[r2SCAN] ordered Hf0.5Zr0.5O2 (space group Pc), carbon–gallium defect pair (C(O)–Ga(Hf)), polar orthorhombic phase, alternating Hf/Zr (001) layers, charge state -3, O site coordinated by 2 Hf (2.12–2.24 Å) and 2 Zr (2.15–2.26 Å) (remark: such values missed their lab check, which had only other elements): initial-state Zr 3d core-level binding energy shift relative to the pristine crystal for an atom 2.6 Å from the defect center = -1.33 eV, initial-state Zr 3d core-level binding energy shift relative to the pristine crystal for an atom 2.8 Å from the defect center = -1.14 eV, initial-state Hf 4f core-level binding energy shift relative to the pristine crystal for an atom 2.8 Å from the defect center = -1.13 eV, initial-state Zr 3d core-level binding energy shift relative to the pristine crystal for an atom 3.8 Å from the defect center = -0.61 eV, initial-state Zr 3d core-level binding energy shift relative to the pristine crystal for an atom 4.0 Å from the defect center = -0.59 eV